DFT results

We ran HISS on a sheet of CrPO5 in P4/n (2 layers) and found that its magnetization M is 0.14 μB/atom. We ran DFT (PBEsol) on Br substituting for Te (site 3 of 6) in CdZn3STe3 in Pm (1 in 12) and found that its ΔE_sub is 0.40 eV. We ran DFT (PBEsol) on Hf substituting for Zr (13-fold site) in Zr6CoSn2 in P-62m (1 in 18) and found that its average DOS within approximately ±0.4 eV of the Fermi level is 1.033 states/eV per atom. We ran DFT (PBEsol) on the Ru-Rh-Ni compound Ru4Rh3Ni in P-6m2 and found that its average volume per atom is 13.1 A^3/atom. When Pb(In) (site 4 of 6) in indium aluminum antimonide (In6AlSb7) in Cm (1 in every 18 substituted) is calculated with HSEsol (remark: doubtful), the total spin moment per cell is 0.500 μB and the largest local spin magnetic moment μ_spin is 0.049 μB. When As(S) (site 1 of 2) in Zn3S2Te in Cc (1 in every 12 substituted) is calculated with DFT (r2SCAN), the a-axis lattice constant is 6.895 Å, the lattice parameter b is 12.01 Å, the lattice parameter c is 6.868 Å, the average bond length at the dopant site (4 nearest neighbors) is 2.410 Å and the change in cell volume per atom is 0.727 %. We ran DFT (r2SCAN) on Vac(Si)^0 in lanthanum silicide (La4Si3) in I-43d (supercell size: 28 atoms, chemical potential limit: La-rich) and found that its E_f is 0.45 eV. When the (0001) face of barium manganese arsenide (BaMn3As3) in P63/m (d_slab = 6.1 Å) is calculated with DFT (PBEsol), the ionization potential is 3.88 eV. When the (001) face of hafnium chromium nitride (Hf2CrN3) in I4/mmm (d_slab = 6.6 Å) is calculated with DFT (PBEsol), the surface energy σ is 1.13 J/m^2. When the (100) face of yttrium bismuth telluride (Y3BiTe2) in C2/m (d_slab = 12.3 Å) is calculated with MS-B86bl, the vacuum work function is 3.08 eV. When the (010) face of Ta-Mo compound Ta3Mo in Immm (d_slab = 9.2 Å) is calculated with hybrid DFT (HSE06), the average DOS within approximately ±0.2 eV of the Fermi level is 0.789 states/eV per atom. When the Au-Zn-Al compound Au2Zn2Al in P2/c is calculated with DFT (r2SCAN), the a-axis lattice constant is 4.358 Å, the lattice parameter b is 9.018 Å and the lattice parameter c is 6.135 Å. When the (111) face of Rh-Ga compound Rh3Ga in Pm-3m (d_slab = 13.1 Å) is calculated with DFT (PBEsol), the vacuum work function is 5.04 eV. We ran HISS on Sb substituting for As in Sc3AsTe3 in P21/m (1 in 4) and found that its average DOS within approximately ±0.4 eV of the Fermi level is 0.066 states/eV per atom. We ran AM05 on Vac(Au)^0 (site 4 of 5) in Au-Ag-Zn compound Au12AgZn3 in P4/mmm (32-atom host supercell, chemical potentials taken from the elemental phases) (remark: doubtful: it includes the strain energy of another functional's geometry) and found that its E_f is 1.20 eV. We ran hybrid DFT (HSE06) on a neutral Pd vacancy (next to 1 Ge and 11 Pd) in Pd8Ge in I4/mmm (27-atom cell) and found that its average DOS within approximately ±0.4 eV of the Fermi level is 0.743 states/eV per atom. When the (110) surface of B2NP in Pmc21 (12.5 Å film) is calculated with WC, the ionization potential is 5.12 eV. When BeTe in F-43m is calculated with hybrid DFT (HSE06), the a-axis lattice constant is 5.630 Å. Experimentally, it has a = 5.626 Å (sphalerite, 298 K). We ran DFT (PBEsol) on the Hf-Co-Sn compound HfCoSn in P-62c and found that its average DOS within approximately ±0.4 eV of the Fermi level is 0.442 states/eV per atom. When the (100) face of palladium aluminum germanide (Pd7AlGe2) in I4/mmm (d_slab = 6.0 Å) is calculated with DFT (r2SCAN), the surface energy σ is 1.38 J/m^2. When P(N) (next to 1 S and 1 V) in VS2N3Cl2 in P-1 (doped with 16.7% phosphorus) is calculated with r2SCAN+D3(BJ)-ATM, the calculated maximum bandgap in the neighbourhood of the Fermi energy is 0.461 eV and the calculated energy gap between occupied and unoccupied states is 0.461 eV. When the (10-10) surface of Sc4IrCu2Zn in R-3m (6.6 Å film) is calculated with r2SCAN+D3(BJ)-ATM, the calculated band gap is 0.00 eV. When the Ni-Pd-Ti compound NiPdTi2 in Pm is calculated with vdW-DF3-opt2, the calculated band gap is 0.00 eV. When a film, in (100) orientation, of Sr-Mg-Pt-Ga compound SrMg2PtGa (about 9 Å thick, with aluminum in place of the outermost gallium) is calculated with DFT (r2SCAN), the vacuum work function is 3.39 eV.